Calculated properties

Calculations on wurtzite-structure GaN containing 8.33 at.% magnesium and 8.33 at.% hafnium relative to total cations (stress-free, one quasi-random Ga40Mg4Hf4N48 cell) with HSE06 (remark: the same calculation in r2SCAN+rVV10 missed its lab check) yield an optical permittivity perpendicular to c of 5.18 and an optical permittivity along c of 5.35.
Calculations on wurtzite AlN with B on 16.7% of the cation sites ((0001) film at -1% biaxial strain, one quasi-random Al40B8N48 cell) with r2SCAN+rVV10 (remark: this method missed its lab check) yield an optical permittivity perpendicular to c of 4.31 and an optical permittivity along c of 4.53.
Calculations on wurtzite AlN with 2.08% Ca on the cation sublattice and 2.08% O on the anion sublattice (stress-free, one quasi-random Al47CaN47O cell) with LDA (remark: the same calculation in r2SCAN+rVV10 missed its lab check) yield an optical permittivity perpendicular to c of 4.46 and an optical permittivity along c of 4.68.
With r2SCAN, we obtain for wurtzite AlN with Ca on 8.33% of the cation sites and Si on 8.33% of the cation sites ((0001) film at 0% biaxial strain, one quasi-random Al40Ca4Si4N48 cell) (remark: the same calculation in r2SCAN+rVV10 missed its lab check) an optical permittivity perpendicular to c of 4.34 and an optical permittivity along c of 4.51.
With LDA, we obtain for wurtzite-structure ZnO containing 8.33 at.% sodium and 8.33 at.% yttrium relative to total cations (stress-free, one quasi-random Zn40Na4Y4O48 cell) (remark: the same calculation in r2SCAN+rVV10 missed its lab check) an optical permittivity perpendicular to c of 4.64 and an optical permittivity along c of 4.67.
Calculations on wurtzite GaN with a Sc cation site fraction of 41.7% and every dopant column along c fully occupied (stress-free, Ga28Sc20N48 cell) with r2SCAN (remark: the same calculation in r2SCAN+rVV10 missed its lab check) yield an optical permittivity perpendicular to c of 5.81 and an optical permittivity along c of 5.91.
Calculations on w-GaN:B with B at 16.7% of cation sites ((0001) film at -2% biaxial strain, one quasi-random Ga40B8N48 cell) with r2SCAN+rVV10 (remark: this method missed its lab check) yield an optical permittivity perpendicular to c of 5.22 and an optical permittivity along c of 5.65.
Calculations on w-AlN:Lu with Lu at 25% of cation sites (stress-free, one quasi-random Al36Lu12N48 cell) with r2SCAN (remark: the same calculation in r2SCAN+rVV10 missed its lab check) yield an optical permittivity perpendicular to c of 4.81 and an optical permittivity along c of 4.98.
With LDA, we obtain for wurtzite GaN with La on 8.33% of the cation sites ((0001) film at -2% biaxial strain, one quasi-random Ga44La4N48 cell) (remark: the same calculation in r2SCAN+rVV10 missed its lab check) an optical permittivity perpendicular to c of 6.05 and an optical permittivity along c of 6.36.
Calculations on wurtzite-structure GaN containing 8.33 at.% magnesium and 8.33 at.% zirconium relative to total cations ((0001) film at -2% biaxial strain, one quasi-random Ga40Mg4Zr4N48 cell) with LDA (remark: the same calculation in r2SCAN+rVV10 missed its lab check) yield an optical permittivity perpendicular to c of 5.84 and an optical permittivity along c of 6.16.
With r2SCAN, we obtain for wurtzite AlN with Si on 4.17% of the cation sites and C on 4.17% of the anion sites (stress-free, one quasi-random Al46Si2C2N46 cell) (remark: the same calculation in r2SCAN+rVV10 missed its lab check) an optical permittivity perpendicular to c of 4.27 and an optical permittivity along c of 4.47.
Calculations on w-Al0.83Sc0.17N:In with In at 12.5% of cation sites (stress-free, one quasi-random Al34Sc8In6N48 cell) with LDA (remark: the same calculation in r2SCAN+rVV10 missed its lab check) yield an optical permittivity perpendicular to c of 5.22 and an optical permittivity along c of 5.47.
Calculations on wurtzite Zn0.67Mg0.33O doped with Li on 8.33% of cation sites and charge-compensated by vacancies on 4.17% of the O sites (stress-free, one quasi-random Zn28Mg16Li4O46 cell) with r2SCAN (remark: the same calculation in r2SCAN+rVV10 missed its lab check) yield an optical permittivity perpendicular to c of 3.48 and an optical permittivity along c of 3.55.
Calculations on w-AlN:Sc with Sc at 16.7% of cation sites ((0001) film at -3% biaxial strain, one quasi-random Al40Sc8N48 cell) with r2SCAN+rVV10 (remark: this method missed its lab check) yield an optical permittivity perpendicular to c of 4.56 and an optical permittivity along c of 4.79.
With PBEsol, we obtain for wurtzite-structure GaN containing 12.5 at.% magnesium and 12.5 at.% silicon relative to total cations (stress-free, one quasi-random Ga36Mg6Si6N48 cell) (remark: the same calculation in r2SCAN+rVV10 missed its lab check) an optical permittivity perpendicular to c of 5.57 and an optical permittivity along c of 5.78.
With r2SCAN, we obtain for wurtzite-structure GaN containing 8.33 at.% magnesium and 4.17 at.% tantalum relative to total cations (stress-free, one quasi-random Ga42Mg4Ta2N48 cell) (remark: the same calculation in r2SCAN+rVV10 missed its lab check) an optical permittivity perpendicular to c of 5.43 and an optical permittivity along c of 5.61.
With r2SCAN+rVV10, we obtain for AlN (wurtzite), Y content 8.33% of all cation sites, Y in alternate (0001) layers only (stress-free, Al44Y4N48 cell) (remark: this method missed its lab check) an optical permittivity perpendicular to c of 4.48 and an optical permittivity along c of 4.59.
Calculations on wurtzite Ga0.75Sc0.25N doped with O (12.5% of anion sites), charge-compensated by cation vacancies (4.17% of cation sites) (stress-free, one quasi-random Ga34Sc12N42O6 cell) with PBEsol (remark: the same calculation in r2SCAN+rVV10 missed its lab check) yield an optical permittivity perpendicular to c of 5.80 and an optical permittivity along c of 5.86.
With r2SCAN, we obtain for wurtzite-structure AlN containing 8.33 at.% calcium and 8.33 at.% zirconium relative to total cations (stress-free, one quasi-random Al40Ca4Zr4N48 cell) (remark: the same calculation in r2SCAN+rVV10 missed its lab check) an optical permittivity perpendicular to c of 4.66 and an optical permittivity along c of 4.88.
With PBEsol, we obtain for w-ZnO:Cd with Cd at 8.33% of cation sites (stress-free, one quasi-random Zn44Cd4O48 cell) (remark: the same calculation in r2SCAN+rVV10 missed its lab check; the gap is narrow, which makes responses unsure) an optical permittivity perpendicular to c of 5.68 and an optical permittivity along c of 5.68.
With PBEsol, we obtain for wurtzite GaN with Mg on 4.17% of the cation sites and Nb on 2.08% of the cation sites (stress-free, one quasi-random Ga45Mg2NbN48 cell) (remark: the same calculation in r2SCAN+rVV10 missed its lab check) an optical permittivity perpendicular to c of 5.95 and an optical permittivity along c of 6.16.
Calculations on w-AlN:La with La at 8.33% of cation sites ((0001) film at -2% biaxial strain, one quasi-random Al44La4N48 cell) with r2SCAN (remark: the same calculation in r2SCAN+rVV10 missed its lab check) yield an optical permittivity perpendicular to c of 4.63 and an optical permittivity along c of 4.83.
With HSE06, we obtain for w-AlN with 25% of the cation sites occupied by Mg and 25% by Hf (dopants in every other c-plane only) (stress-free, Al24Mg12Hf12N48 cell) (remark: the same calculation in r2SCAN+rVV10 missed its lab check) an optical permittivity perpendicular to c of 4.87 and an optical permittivity along c of 5.08.
Calculations on wurtzite-structure AlN containing 12.5 at.% magnesium and 4.17 at.% molybdenum relative to total cations (stress-free, one quasi-random Al40Mg6Mo2N48 cell) with r2SCAN (remark: the same calculation in r2SCAN+rVV10 missed its lab check) yield an optical permittivity perpendicular to c of 4.67 and an optical permittivity along c of 5.10.
Calculations on w-GaN:Lu with Lu at 16.7% of cation sites ((0001) film at -2% biaxial strain, one quasi-random Ga40Lu8N48 cell) with r2SCAN+rVV10 (remark: this method missed its lab check) yield an optical permittivity perpendicular to c of 5.55 and an optical permittivity along c of 5.79.
Calculations on wurtzite AlN with Mg on 16.7% of the cation sites and Ta on 8.33% of the cation sites ((0001) film at +3% biaxial strain, one quasi-random Al36Mg8Ta4N48 cell) with LDA (remark: the same calculation in r2SCAN+rVV10 missed its lab check) yield an optical permittivity perpendicular to c of 4.98 and an optical permittivity along c of 5.32.
Calculations on wurtzite AlN with Zn on 12.5% of the cation sites and W on 4.17% of the cation sites (stress-free, one quasi-random Al40Zn6W2N48 cell) with HSE06 (remark: the same calculation in r2SCAN+rVV10 missed its lab check) yield an optical permittivity perpendicular to c of 4.54 and an optical permittivity along c of 4.83.
With LDA, we obtain for B-substituted wurtzite AlN (8.33% of all cation sites) with neighboring c-plane cation layers filled one by one (stress-free, Al44B4N48 cell) (remark: the same calculation in r2SCAN+rVV10 missed its lab check) an optical permittivity perpendicular to c of 4.55 and an optical permittivity along c of 4.73.
With PBEsol, we obtain for wurtzite-structure AlN containing 16.7 at.% calcium and 16.7 at.% titanium relative to total cations ((0001) film at +3% biaxial strain, one quasi-random Al32Ca8Ti8N48 cell) (remark: the same calculation in r2SCAN+rVV10 missed its lab check) an optical permittivity perpendicular to c of 5.75 and an optical permittivity along c of 6.05.
Calculations on wurtzite AlN with Zn on 16.7% of the cation sites and V on 8.33% of the cation sites (stress-free, one quasi-random Al36Zn8V4N48 cell) with r2SCAN+rVV10 (remark: this method missed its lab check; the gap is narrow, which makes responses unsure) yield an optical permittivity perpendicular to c of 5.23 and an optical permittivity along c of 5.60.
Calculations on w-AlN:Y with Y at 33.3% of cation sites ((0001) film at -3% biaxial strain, one quasi-random Al32Y16N48 cell) with r2SCAN (remark: the same calculation in r2SCAN+rVV10 missed its lab check) yield an optical permittivity perpendicular to c of 5.18 and an optical permittivity along c of 5.25.
With PBEsol, we obtain for wurtzite ZnO doped with Li on 8.33% of cation sites and charge-compensated by vacancies on 4.17% of the O sites (stress-free, one quasi-random Zn44Li4O46 cell) (remark: the same calculation in r2SCAN+rVV10 missed its lab check) an optical permittivity perpendicular to c of 4.89 and an optical permittivity along c of 5.10.